First-principles data

formula  case  method  shortest bond length from Nb to the ligand's carboxyl O [Å]  longest bond length from Nb to the ligand's carboxyl O [Å]  bond length from Nb to the ligand's amine N [Å]  bond length from Nb to oxo [Å]  shortest bond length from Nb to hydroxide [Å]  longest bond length from Nb to hydroxide [Å]
[NbO(C2H4NO2)(C2H5NO2)(OH)2] in water  distorted octahedral, singlet, ligand bound by 1 amine N and 2 carboxyl O, protonated at amine N; ligand, in any protonation state: glycinate  B3LYP-D4/C-PCM with no outer waters  2.098  2.276  2.317  1.736  1.944  1.979